Simulation summary

| formula | case | method | remark | result |
|---|---|---|---|---|
| a free-standing (-101) film of 8 cation layers cut from monoclinic (P21/c) Hf0.5Zr0.5O2 | Hf and Zr in alternate planes, with 1 × (O replaced by 2 F) on each face per 35 Å² cell | HSE06 on r2SCAN+rVV10 geometries | this method missed its lab check; the k-mesh can miss a band edge | IE from the bulk valence band edge (two-face mean) 9.46 eV |
| a free-standing (001) film of 4 cation layers cut from polar orthorhombic (Pca21) HfO2 | polar axis c, with 2 H2O taken up on each face per 26 Å² cell | one-shot HSE06 on r2SCAN+rVV10 orbitals and geometries | this method missed its lab check; it may have no barrier to the lower form; sensitive to the arrangement of H; only metastable; the k-mesh can miss a band edge | bulk-based ionization potential (IP) of the positive polar face 5.33 eV; ionisation energy I from bulk Ev at the surface with negative bound charge 6.05 eV |
| unsupported (001) thin film of β-phase (C2/m) Ga2O3 with a thickness of 8 cation layers | indices based on a 12.2 × 3.0 × 5.8 Å unit cell, bare surfaces | one-shot HSE06 on r2SCAN+rVV10 orbitals and geometries | not checked against measurements; the k-mesh can miss a band edge | E_vac − E_VBM averaged over both surfaces 9.26 eV; electron affinity averaged over both surfaces 6.27 eV; calculated bandgap energy (counting any surface states) 2.99 eV |
| unsupported (101) slab of rutile TiO2 (space group P42/mnm) containing 6 cation layers | 2×1 surface unit cell, area 50 Å², HF adsorbed on both sides, 5 on each | r2SCAN+rVV10 | not checked against measurements; some molecules are loosely bound and turn easily; sensitive to the arrangement of H; the k-mesh can miss a band edge | E_vac − E_VBM averaged over both surfaces 7.70 eV; electron affinity averaged over both surfaces 5.30 eV; calculated bandgap energy (counting any surface states) 2.39 eV |
| slab model of the orthorhombic Pca21 ZrO2 (101) surface (free-standing, 8 cation layers) | P ∥ c, 1 H2O(ads) per face and 1 H⁺ transferred (+ face → − face) per 37 Å² cell | one-shot HSE06 on r2SCAN+rVV10 orbitals and geometries | this method missed its lab check; sensitive to the arrangement of H; the k-mesh can miss a band edge | bulk-based ionization potential (IP) of the positive polar face 6.98 eV; ionisation energy I from bulk Ev at the surface with negative bound charge 7.41 eV |
| isolated AlN(11-20) slab of 8 cation planes built from the P6_3mc wurtzite phase | bare surfaces | r2SCAN+rVV10 | the same calculation in HSE06 missed its lab check; the k-mesh can miss a band edge | IE from the bulk valence band edge (two-face mean) 6.25 eV |